crystal; space group; theory; remark; top zone-centre optical mode [cm-1]
ordered Mg0.4Cd0.6Se0.4Te0.6; Imm2; PET-MAD-S 1.6+D3(BJ) (machine-learned potential); without LO-TO splitting; 303
IrCo2Ni; P-6m2; DFT (PBEsol); without LO-TO splitting; 298
Zr3S5Te; P31m; rVV10; without LO-TO splitting; 300
Ti3Nb2; I4/mmm; PET-MAD-S 1.6 (machine-learned potential); without LO-TO splitting; 218